Simulation summary

## MnSe (Pmm2), Cr_Mn (7-fold site), 1/12 substitution
HSE06 hybrid DFT results
calculated max. energy gap near E_F: 1.743 eV
calculated gap between the highest occupied and lowest unoccupied levels: 1.743 eV
net spin magnetic moment per cell: 1 μ_B
maximum local spin moment: 4.502 μ_B
observed: undoped MnSe (NaCl type, Fm-3m): band gap = 2.5 eV

## wurtzite-stannite Cu₂ZnSiSe₄, Ag_Cu, 1/8 substitution
r2SCAN meta-GGA results
calculated max. energy gap near E_F: 0.895 eV
calculated gap between the highest occupied and lowest unoccupied levels: 0.895 eV
observed: undoped Cu2ZnSiSe4 (wurtz-stannite, Pmn21): band gap = 2.2 eV (indirect, E parallel to c, extrapolated to 0 K)

## ordered In₀.₁₂₅Al₀.₈₇₅N (Cm), Nᵢ⁰, 32 atoms per supercell
DFT-LDA results
calculated max. energy gap near E_F: 1.422 eV
calculated gap between the highest occupied and lowest unoccupied levels: 0.194 eV

## In₂Ga₂Al₃N₇ (R3m)
HSE06 hybrid DFT results
calculated max. energy gap near E_F: 1.931 eV
calculated gap between the highest occupied and lowest unoccupied levels: 1.931 eV